Calculated properties

When Si-Si scission by H2O(l) (Si model cluster: Si(SiH$_3$)$_2$(OH)-SiH$_3$) (no further explicit waters, etchant at 1 mol/L, direct path with no adduct) is calculated with LC-ωPBE-D3(BJ)/SMD//B3LYP-D4 (remark: this method missed its lab check; the change with temperature is unreliable), the per-bond log10 TST rate (rate in s⁻¹) in water alone at T = 80 °C is -11.9 and the per-bond log10 TST rate (rate in s⁻¹) in water alone at T = 160 °C is -8.2.
We ran RPBE on substitutional Mo on Ti sites at the (011) twin boundary of C54-TiSi$_2$ (1 solute atom per 1.13 nm², axes chosen with a < b < c) (remark: not checked against measurements) and found that its ΔW$_{sep}$ per solute atom (Rice-Wang), solute at the most stable site of either fracture surface, negative for embrittlement is -0.09 eV.
When tetragonal P42/nmc Hf$_{0.5}$Zr$_{0.5}$O$_2$ (in-plane cell vectors of the polar phase's (111) plane scaled by -2% biaxial strain, own orientation of lowest energy, one special quasi-random Hf$_{16}$Zr$_{16}$O$_{64}$ cell) is calculated with r²SCAN+rVV10 (remark: the tetragonal cell is distorted, and is tetragonal only on average), the volume per cation is 34.24 Å³ and the mean biaxial stress (tension positive) is 2.3 GPa.
When a recoiling Si atom in silicon (space group Fd-3m) (144-atom cell, T = 0 K, struck atom bound to 4 Si atoms, initial momentum tilted about 3° from [110] and 37° from the direction of a bonding partner, Si atom 3.8 Å forward along the recoil axis at a lateral offset of 0.2 Å) is calculated with r²SCAN molecular dynamics (remark: not checked against measurements; may be too low, as the damage wasn't relaxed; from the kinematics of one head-on collision with a free atom), the threshold H ion energy for any lasting displacement damage is 102 eV, the threshold He ion energy for any lasting displacement damage is 31.4 eV, the threshold B ion energy for any lasting displacement damage is 17.1 eV, the threshold F ion energy for any lasting displacement damage is 14.2 eV, the threshold Ar ion energy for any lasting displacement damage is 14.1 eV and the threshold As ion energy for any lasting displacement damage is 17.3 eV.
We ran r2SCAN on substitutional Au complexed with a vacancy in α-titanium (space group P6$_3$/mmc) (in the lowest-energy configuration along its migration path) and found that its local magnetic moment on the solute atom is 0.0 μB and its ΔM$_{tot}$ (defective minus pristine cell) is 0.4 μB.
We ran rev-vdW-DF2//r²SCAN+rVV10 on the reaction O-[C3H9Si]* + Hf(NMe2)4 → O-Hf(NMe2)3* + [C3H9Si]NMe2 (Hf(NMe2)4 = tetrakis(dimethylamido)hafnium) at a full inhibitor layer of (dimethylamino)trimethylsilane (bound by SiMe3(NMe2) + H* → SiC3H9* + C2H7N; 2.0 per nm²) on β-Si3N4(0001) with 6.0 OH and 6.0 NH per nm² (1.50 nm² cell) (remark: not checked against measurements; the slab has a lower form) and found that its E(adsorbed products) − E(separated reactants) is 1.34 eV and its reaction energy to the fully separated products, referenced to the separated reactants is -0.62 eV.
We ran optB88-vdW//rev-vdW-DF2 on CH3C(O)CHC(CH2)O adsorbed on Rh(111) (remark: the same calculation in rev-vdW-DF2 missed its lab check) and found that its formation energy relative to CH$_4$(g), H$_2$O(g) and H$_2$(g) is 4.22 eV.
When ruthenium at the coincidence-lattice interface of iridium (111) with the oxygen-terminated (0001) face of α-quartz SiO$_2$ (area per solute 0.83 nm², supercell with 13:4 surface cells, rotation angle 13.9°, in-plane strains in SiO$_2$ of -0.4% and -0.4%) is calculated with RPBE (remark: not checked against measurements; an idealized interface, with no sites tried inside the SiO2; the partner has distorted), the segregation energy at the most stable site, relative to a substitutional site in bulk Ir (negative = favorable segregation) is -0.35 eV.
We ran RPBE//rev-vdW-DF2 on the loss of one H atom from adsorbed CH$_3$CO to the Ru(0001) surface, leaving CH$_2$CO* and H* and found that its forward activation barrier from the adsorbed reactant is 0.69 eV.
When the gas-phase dissociative electron attachment e⁻ + SnMe3(SiCl3) → SnMe3 + SiCl3⁻ is calculated with PBE0-D3(BJ)//ωB97X-D3(BJ) (remark: not checked against measurements), the 0 K thermochemical limit for the reaction is 0.16 eV.
When a surface O atom (bonded to Si, and to Hf of the adsorbate; 0.3 Å below the adsorbate-free surface's top heavy atom) beside the adsorbed product of the step O-Hf(C5H5)(NMe2)2* + MeOH → O-Hf(C5H5)(NMe2)(OMe)* + HNMe2 (earlier: HfCp(NMe2)3 binds at O-H and loses NMe2 as HNMe2) on low-cristobalite SiO$_2$ (101) facet terminated by single silanols at 4.9/nm² (surface coverage 0.61 nm⁻²) is calculated with PBEsol ΔSCF on r²SCAN+rVV10 geometries (remark: its lab check passed, but had no case like this; the product may have lower forms), the BE(O 1s) relative to E$_{vac}$ of the surface prior to adsorption (single-line experimental calibration) is 536.59 eV and the ΔE$_B$(O 1s) relative to the substrate line is -1.36 eV.
When Si-F bond breaking in SiF$_3$-F (etchant: NH$_3$, solvent: water) (3 extra explicit H2O, [etchant] = 1 M, associative pathway) is calculated with LC-ωPBE-D3(BJ)/SMD//B3LYP-D4 (remark: this method missed its lab check; no saddle was found, so a constrained structure stands in for it; in ωB97M-V/SMD it lies below a neighboring minimum, so is no barrier from that side), the ΔG‡(TS1) relative to separated reactants (Si–O formation + 2 H transfers, 25 °C) is 32.2 kJ mol⁻¹.